Simulation summary

According to AM05, P substituting for O (site 4 of 4) in SnAl4O7 (Pmn21) (1 in 28) (remark: doubtful: it includes the strain energy of another functional's geometry) has a ΔE_sub of 6.99 eV.